{"formula": "B4P3Sb", "sg": "Amm2", "xc": "GFN1-xTB (tight binding)", "bulk elastic modulus [GPa]": 149}
{"formula": "Ca4As2HBr", "sg": "R3m", "case": "R3m atomic arrangement with 30% mixed pairs", "xc": "GGA-PBEsol", "remark": "doubtful: the cell's symmetry or starting geometry may have kept it from a lower structure", "energy per atom referenced to the R-3m-ordered phase with 40% unlike pairs [meV per atom]": 105.2}
{"formula": "YScZnIn", "sg": "F-43m", "xc": "LDA", "DOS near E_F (about ±0.4 eV) [states/eV per atom]": 0.724}
{"formula": "Sn2MnTe2F2", "sg": "P-4m2", "xc": "GGA-PBEsol", "enthalpy of formation [eV/atom]": -0.95}
{"formula": "In6Se5", "sg": "C2/m", "xc": "GGA-PBEsol", "bulk elastic modulus [GPa]": 43}
{"formula": "Ni3P2", "sg": "P-4m2", "case": "uniaxial strain ∥ [100]: +3%", "xc": "PBEsol+DMFT", "largest long-lived d-shell local moment in the paramagnetic state [Bohr magnetons]": 0.073, "largest instantaneous d-shell magnetic moment [Bohr magnetons]": 1.022, "quasiparticle mass enhancement": 1.220}
{"formula": "Ni3AgCu2Sn2", "sg": "R3m", "xc": "WC", "remark": "doubtful: it includes the strain energy of another functional's geometry", "enthalpy of formation [eV/atom]": 0.02}
{"formula": "Ru2CoNiAl4", "sg": "P4/mmm", "case": "P4/mmm atomic arrangement with 100% mixed pairs", "xc": "vdW-DF2", "atomic volume [Å³/atom]": 13.3}
{"formula": "Y4Ir7Pb6", "sg": "Im-3m", "case": "uniaxial strain ∥ [001]: -0.5%", "xc": "HSE", "computed band-gap energy [eV]": 0.00}
{"formula": "Co2AlSn2", "sg": "P-3m1", "xc": "r²SCAN", "density ρ [g/cm3]": 8.026, "mean nearest-neighbour distance [Å]": 2.535, "unit cell dimension a [Å]": 4.182, "c-axis length [Å]": 5.221, "average of the 11 shortest interatomic distances from the Sn site [Å]": 2.806}
{"formula": "In3GaAs2Sb2", "sg": "Pmm2", "xc": "SCAN", "computed band-gap energy [eV]": 0.00}
{"formula": "TcPdO4", "sg": "P21/c", "case": "-1.5% biaxial strain in the (001) plane", "xc": "GGA-PBEsol", "computed band-gap energy [eV]": 0.00}
{"formula": "Ru3CuGa4", "sg": "R-3m", "xc": "GGA-PBEsol", "enthalpy of formation [eV/atom]": -0.30}
{"formula": "TaW3Se6Te2", "sg": "P-6m2", "xc": "OFR2", "DOS near E_F (about ±0.4 eV) [states/eV per atom]": 0.262}
{"formula": "Cd6Cu", "sg": "R-3", "xc": "r2SCAN-L", "DOS near E_F (about ±0.2 eV) [states/eV per atom]": 0.288}
{"formula": "PdTeSe", "sg": "P-3m1", "xc": "rMS-RPBEl", "DOS near E_F (about ±0.4 eV) [states/eV per atom]": 0.436}
{"formula": "Ag3Cu2NiSn2", "sg": "R3m", "xc": "PET-OMat-S (machine-learned potential)", "enthalpy of formation [eV/atom]": 0.04}
{"formula": "AuCuBi2O2S2", "sg": "P-4m2", "xc": "MACE-MPA-0+D3(BJ) (machine-learned potential)", "remark": "without LO-TO splitting", "highest optical phonon frequency at Γ [cm^-1]": 418}
{"formula": "MgGa2O4", "sg": "Pnma", "case": "shear strain of +2.25% between the [100] and [010] directions", "xc": "GGA-PBEsol", "computed lowest direct bandgap [eV]": 3.040}
{"formula": "Cd3Hg2S3Te2", "sg": "I-4m2", "xc": "PET-OMAD-S (machine-learned potential)", "stiffness matrix element C44 [GPa]": 11.80, "Poisson's ratio (Hill)": 0.390, "polycrystalline P-wave velocity [km s⁻¹]": 3.232, "polycrystalline shear wave velocity [km s⁻¹]": 1.374, "Debye temperature from elastic constants [K]": 151.4}
{"formula": "ordered Ge0.5Si0.5C", "sg": "R3m", "xc": "LDA", "DOS near E_F (about ±0.2 eV) [states/eV per atom]": 0.170}
{"formula": "In2Al4AsPSb4", "sg": "Cm", "xc": "r2SCAN0", "computed band-gap energy [eV]": 1.16}
{"formula": "Co6Mn5Fe", "sg": "C2/m", "xc": "MEAM (force field)", "Hill shear modulus [GPa]": 62.13, "Hill Young's modulus E_H [GPa]": 167.1, "Poisson's ratio (Hill)": 0.345, "polycrystalline P-wave velocity [km s⁻¹]": 5.639, "polycrystalline shear wave velocity [km s⁻¹]": 2.744, "Debye temperature from elastic constants [K]": 407.0}
{"formula": "Mg2ScTaO6", "sg": "R3", "xc": "MACE-MPA-0 (machine-learned potential)", "Hill shear modulus [GPa]": 86.81, "Hill Young's modulus E_H [GPa]": 220.0, "stiffness matrix element C11 [GPa]": 283.6, "stiffness matrix element C12 [GPa]": 109.3, "stiffness matrix element C13 [GPa]": 94.41, "stiffness matrix element C33 [GPa]": 256.1}
{"formula": "Co5NiSe8", "sg": "F-43m", "xc": "MACE-MPA-0 (machine-learned potential)", "remark": "without LO-TO splitting", "highest optical phonon frequency at Γ [cm^-1]": 254}
{"formula": "NdRh6Ge4", "sg": "P-6m2", "case": "at p = 4 GPa", "xc": "SevenNet-0 (machine-learned potential)", "atomic volume [Å³/atom]": 15.7}
{"formula": "Ca2V3O8", "sg": "C2/m", "xc": "HSE", "net spin moment [μ_B/atom]": 0.23}
{"formula": "MgCdSe2", "sg": "Amm2", "case": "on the lattice of MgCdTe2", "xc": "r²SCAN", "conduction-band effective mass [mₑ]": 0.21}
{"formula": "Mn6GaGe", "sg": "P-6m2", "xc": "r2SCAN+rVV10", "net spin moment [μ_B/atom]": 2.55}
{"formula": "PbSiC2", "sg": "Pmm2", "xc": "rev-vdW-DF2", "remark": "doubtful", "average Fermi velocity [10⁵ m/s]": 6.997}
{"formula": "Sr4PbS5", "sg": "I4/m", "xc": "PET-MAD-S 1.6 (machine-learned potential)", "enthalpy of formation [eV/atom]": -2.15}
{"formula": "Sr2Co3Sb4", "sg": "P-4m2", "xc": "GGA-PBEsol", "lowest zone-centre optic mode frequency (negative when imaginary) [cm^-1]": 52.49}